First-principles data

According to PBE0-D3(BJ), gaseous [Y(OH)3]2 has a shortest Y-O distance (centre to ligand) of 2.020 Å, a longest Y-O distance (centre to ligand) of 2.242 Å, an intrinsic atomic orbital charge on the central Y of 1.43 e, a Bader charge on the central Y of 2.28 e and a distance between the two central atoms of 3.543 Å. According to harmonic transition-state theory on RPBE//rev-vdW-DF2, CCHCHCHCC* dissociation into CCHCHCHC* and C* on the Al/Sc-terminated Al₃Sc(111) surface has a log10 of the forward rate constant in s⁻¹ (200 °C) of 3.0, a log10 of the forward rate constant in s⁻¹ (300 °C) of 4.7 and a log10 of the forward rate constant in s⁻¹ (400 °C) of 5.9. According to r2SCAN meta-GGA, Asᵢ in c-BN (net charge -1 e) has an on-site force constant of As (softest direction) of 39.4 eV/Å², an on-site force constant of As (intermediate direction) of 50.1 eV/Å² and an on-site force constant of As (stiffest direction) of 52.7 eV/Å². According to LAK + Landauer transport, B at the Σ9 (221)[1-10] symmetric tilt grain boundary in fcc Cu (interstitial, 2.61 solute atoms per nm²) (remark: the same calculation in r2SCAN missed its lab check on pure metals' clean boundaries; may not be converged) has a specific resistance added to the clean boundary's of 0.018 fΩ m², a specific resistance of 0.273 fΩ m², a mean electron reflection probability of 23.7 % and a Landauer conductance per area of 0.8682 ×10¹⁵ S/m². At the PBE0-D3(BJ)//ωB97X-D3(BJ) level, the loss of NCO from PCl₂(NCO) to give PCl₂ in the gas phase (remark: not checked against measurements) shows a bond dissociation energy at 0 K of 3.53 eV. At the HSE06 ΔSCF on r2SCAN+rVV10 geometries level, a C atom (in C7H12HfNO; bonded to 3 H and N; one of 2 alike) of the adsorbed product of the step O-Hf(C5H5)(NMe2)2* + H2O → O-Hf(C5H5)(NMe2)(OH)* + HNMe2 (earlier: HfCp(NMe2)3 binds at O-H and loses NMe2 as HNMe2) on hydroxylated monoclinic ZrO2(-111), with 4.5 bridging OH per nm² (coverage 0.75 per nm²) (remark: its lab check passed, but had no case like this; the product may have lower forms) shows a core-level C 1s binding energy (from the vacuum level of the adsorbate-free surface, calibrated to one measured line) of 290.25 eV. According to r2SCAN+rVV10, Ge(100)-p(2×2) + 6.3 H/nm², adsorbed on the bare buckled-dimer surface (A = 1.28 nm² per surface cell) (remark: from a provisional projection) has a mean H-Ge ICOHP (added H bonded to 1 Ge) of -6.06 eV and a mean H-Ge bond order ICOBI (added H bonded to 1 Ge) of 0.93. According to HSE06-D3(BJ)//r2SCAN+rVV10, the reaction OH* + Hthd → thd* + H2O (Hthd = 2,2,6,6-tetramethyl-3,5-heptanedione (enol)) on amorphous SiO₂ with 4.1 OH/nm² (slab cell with a surface area of 1.45 nm²) (remark: r2SCAN+rVV10 missed its lab check on barriers; one patch of a glass that a learned potential made; the slab has a lower form) has an activation barrier (from the adsorbed state) of 1.32 eV and a transition-state energy (relative to the separated reactants) of -0.03 eV. At the transition-state theory on r2SCAN+rVV10 level, the reaction SiCl2(g) + Cl* → SiCl3* (insertion in a surface bond) at a surface Ge atom next to Ge on Cl-covered Si(001)-2×1 (2.36 nm² cell) (remark: not checked against measurements) shows a log10 of the rate constant of crossing the barrier in s⁻¹ (from the adsorbed state, 800 °C) of 10.9. At the r2SCAN meta-GGA level, a water molecule taken up intact or as two OH groups by an amorphous oxide of indium, gallium and zinc in the atomic ratio 3:2:1 (at a site beside a void where it rests at charge 0 as two hydroxyls, with O bonded to In at 2.11 Å, In at 2.14 Å, and O bonded to Zn at 1.99 Å, In at 2.06 Å) (remark: a learned potential made the glass; not checked against measurements, and a related check on crystals missed; one site in one model) shows an energy as two hydroxyls less that as the whole molecule of -0.49 eV. According to HSE06 hybrid DFT, W on Al's site in Al7BN8 in Cm (an ordered alloy, on the 4b site with 4 N neighbours at a mean 1.90 Å) has a distance from the W atom to its nearest neighbour, N (charge 0) of 1.97 Å, a displacement of the W atom from the lattice site (charge 0) of 0.22 Å, a distance from the W atom to its nearest neighbour, N (charge -1) of 2.03 Å, a displacement of the W atom from the lattice site (charge -1) of 0.31 Å, a distance from the W atom to its nearest neighbour, N (charge -2) of 2.10 Å and a displacement of the W atom from the lattice site (charge -2) of 0.35 Å. At the r2SCAN+rVV10 level, wurtzite GaN co-doped with Mg (25% of cation sites) and Si (25% of cation sites) (fully relaxed, single Ga₂₄Mg₁₂Si₁₂N₄₈ SQS) shows an effective coordination number of Ga of 3.9, a mean bond length of Ga of 1.938 Å, an effective coordination number of Mg of 3.9, a mean bond length of Mg of 2.037 Å, an effective coordination number of Si of 3.7 and a mean bond length of Si of 1.761 Å.